## CuGaOSe (R3m), at 3 GPa
r2SCAN results
electronic density of states near the Fermi level (within about 0.2 eV): 0.352 states/eV per atom
average Fermi velocity: 3.149 10⁵ m/s

## LuFePt (Imma)
r2SCAN results
electronic density of states near the Fermi level (within about 0.2 eV): 0.550 states/eV per atom
DOS spin polarization near E$_F$: -28.80 %
maximum atom-resolved spin moment: 2.834 μ_B

## TaMo$_2$ (I4/mmm)
PW91 results
electronic density of states near the Fermi level (within about 0.2 eV): 0.433 states/eV per atom

## Ti$_3$Ni$_2$Al$_4$ (C222)
rev-vdW-DF2 results
electronic density of states near the Fermi level (within about 0.2 eV): 0.883 states/eV per atom

## TiPtTe$_4$ (P2/m)
vdW-DF2 results
electronic density of states near the Fermi level (within about 0.2 eV): 0.524 states/eV per atom
DOS spin polarization near E$_F$: 27.77 %
maximum atom-resolved spin moment: 0.221 μ_B

## Cr$_3$Co$_3$Ge$_2$ (P$\bar{6}$m2)
PBE results
electronic density of states near the Fermi level (within about 0.2 eV): 1.175 states/eV per atom

## V$_3$Co$_2$NiSi$_3$ (P3m1), [1$\bar{1}$00] axis strained uniaxially by +0.8%
PBE results
electronic density of states near the Fermi level (within about 0.2 eV): 0.498 states/eV per atom
DOS spin polarization near E$_F$: 30.96 %
maximum atom-resolved spin moment: 0.441 μ_B
elastic strain energy: 0.544 meV per atom
uniaxial normal stress (compression negative): 1.679 GPa

## FeCoGa$_2$ (P2$_1$)
PBEsol results
electronic density of states near the Fermi level (within about 0.2 eV): 0.945 states/eV per atom
DOS spin polarization near E$_F$: -31.41 %
maximum atom-resolved spin moment: 1.909 μ_B

## In3GaAsBi3 (Pmm2)
LDA results
electronic density of states near the Fermi level (within about 0.2 eV): 0.129 states/eV per atom

## GaAl (R$\bar{3}$m), shear strain of +1.5% between the [1$\bar{1}$00] and [0001] directions
LDA results
electronic density of states near the Fermi level (within about 0.2 eV): 0.393 states/eV per atom
average Fermi velocity: 14.25 10⁵ m/s
elastic strain energy: -0.004 meV per atom
σ$_{shear}$: -0.004 GPa

## rock salt HfN
PBE results
electronic density of states near the Fermi level (within about 0.2 eV): 0.314 states/eV per atom
average Fermi velocity: 10.59 10⁵ m/s
energy per atom referenced to the P63/mmc structure: -28.44 meV per atom

## Ta3SiC4 (P-43m)
PBEsol results
electronic density of states near the Fermi level (within about 0.2 eV): 0.542 states/eV per atom

## FeCoB$_2$ (P2$_1$/m)
SCAN results
electronic density of states near the Fermi level (within about 0.2 eV): 0.430 states/eV per atom
DOS spin polarization near E$_F$: -56.42 %
maximum atom-resolved spin moment: 1.617 μ_B

## MgTiInC (P$\bar{6}$m2), lattice fixed to that of MgZrInC
rev-vdW-DF2 results
electronic density of states near the Fermi level (within about 0.2 eV): 0.362 states/eV per atom

## NbRu (P4/mmm), at p = 20 GPa
PBEsol results
remark: doubtful: the average over energy may be far from the value at the Fermi level itself, and can even change the other way
electronic density of states near the Fermi level (within about 0.2 eV): 1.081 states/eV per atom

## Ba$_3$Al$_2$Si$_2$ (Immm), +2% equibiaxial strain in (010)
PBE results
electronic density of states near the Fermi level (within about 0.2 eV): 0.478 states/eV per atom